Simulation summary

1. hydroxylated (0001) surface of wurtzite ZnO with 5.6 bridging OH groups per nm², surface O atom (bonded to H and Zn, and to Hf of the adsorbate; donating an H bond to O; 0.6 Å above the adsorbate-free surface's top heavy atom) beside the adsorbed product of the step O-H* + Hf(NMe2)4 → O-Hf(NMe2)3* + HNMe2, adsorbate coverage of 0.92 per nm²: r2SCAN ΔSCF on r2SCAN+rVV10 geometries (remark: its lab check passed, but had no case like this; the slab has an unscreened polarization field; the product may have lower forms) O 1s core-level shift from the substrate line (final-state part only) 0.99 eV